Computed values

RPBE against the same mixture gives Ba2O5Sc2 (Ima2, #46) (compare: mixture) an energy above the competing-phase mixture (RPBE) of 3 meV atom⁻¹.
RPBE against the same mixture gives Ac3Au2Si2 (Immm) (compare: mixture) an energy above the competing-phase mixture (RPBE) of 28 meV atom⁻¹.
RPBE against the same mixture predicts that Dy5Pd2Bi (I4/mcm) (compare: mixture) has an energy above the competing-phase mixture (RPBE) of 0.0 meV atom⁻¹.
RPBE against the same mixture gives Ir3Si (I4/mcm) (compare: mixture) an energy above the competing-phase mixture (RPBE) of 16 meV atom⁻¹.
RPBE against the same mixture gives Al5CuNd3 (P2/m, #10) (compare: mixture) an energy above the competing-phase mixture (RPBE) of 16 meV atom⁻¹.
RPBE against the same mixture predicts that Au3P2 (R-3m, #166) (compare: mixture) has an energy above the competing-phase mixture (RPBE) of 67 meV atom⁻¹.